- Hf2TiSiO8 (P2/m), at 6 GPa: r²SCAN longest Hf–neighbour distance in the first coordination sphere 2.083 angstrom, relative change in volume ΔV/V_0 -2.278 %